With GGA-PBE, we obtain for the V-Co-Ni-Sn compound V2CoNi3Sn2 (space group Pn-3m, cubic) (remark: doubtful: the cell and its end members may not have kept one structure) a ΔH_mix relative to VCo2Sn (Fm-3m) and VNi2Sn (Fm-3m) of 17.64 meV atom⁻¹.